At the r2SCAN+rVV10 level, tricarbonyl(trimethylenemethane)ruthenium adsorbed on bare Co(0001) (0.84 nm² cell) (remark: the adsorbed molecule has a nearly broken bond) shows a shortest distance from the molecule's C to the surface's Co of 1.92 Å, a shortest distance from the molecule's Ru to the surface's Co of 2.51 Å, an elongation of the molecule's most stretched Ru-C bond on adsorption of 59 % and a net Bader charge of the adsorbed molecule of -1.24 e.